V_As defect in the interface region of Al2O3 on In0.5Ga0.5As(110), at 3.1 Å into In0.5Ga0.5As off interface 1, the In0.5Ga0.5As (110) upper face bordering Al2O3, with bonds to 2 Ga and 2 In by HSE (remark: one site in one model; one charge is only metastable; not converged with the cell's size; this method missed its lab check) -> (+2/+1) charge transition level above the a-Al2O3 VBM 3.75 eV, energy from the +2/+1 transition level up to the amorphous Al2O3 CBM 1.68 eV
Si on Al's site near the interface of amorphous Al2O3 on amorphous SiO2, 1.7 Å into the amorphous Al2O3 from interface 2, at a site bonded to 4 O by HSE (remark: one site in one model; a metastable level; the glass itself may hold the carrier; includes a wider rearrangement of the stack; not converged with the cell's size; this method missed its lab check) -> (+1/0) charge transition level above the a-Al2O3 VBM 5.22 eV, energy from the +1/0 transition level up to the amorphous Al2O3 CBM 0.22 eV, (+1/0) charge transition level above the a-SiO2 VBM 5.70 eV, energy from the +1/0 transition level up to the amorphous SiO2 CBM 1.77 eV